{"compound": "Re migration along the Ti-terminated Ir(111)/TiN(111) coincidence interface", "system": "matched at 16:13 surface cells, rotated by 13.9°, TiN strained by 0.8% and 0.8%", "method": "RPBE", "remark": "the same calculation in r2SCAN missed its lab check; an idealized interface; metastable, as the host can rebuild around the defect; not relaxed in its magnetic state", "energy of substitutional Re paired with an Ir-site vacancy, relative to the lowest-energy Re state there [eV]": 1.16}